Computed values

With r²SCAN, we obtain for the Al impurity in the coherent twin boundary (Σ3 [1-10](111) symmetric tilt) of FCC Ir (on Ir sites, solute coverage 1.3 atoms/nm²) a smallest distance between an aluminum atom and any iridium atom of 2.71 angstrom, a Bader charge of the Al solute of 2.31 e and an expansion normal to the boundary relative to the clean boundary of -0.01 angstrom.